Calculated properties

TiRh2Si in I4/mmm by PET-OMat-S (machine-learned potential) => stiffness matrix element C11 221.3 GPa, stiffness matrix element C12 244.4 GPa, stiffness matrix element C13 161.7 GPa, stiffness matrix element C33 314.0 GPa, stiffness matrix element C44 66.42 GPa